Computed values

monoclinic Ag4Cd2Ge2SeSTe6 (Pm, monoclinic) by MS1 (remark: doubtful: it includes the strain energy of another functional's geometry) => excess enthalpy over a mechanical mixture of Ama2 Ag2CdGeSeTe3 and Ama2 Ag2CdGeSTe3 -0.423 meV/atom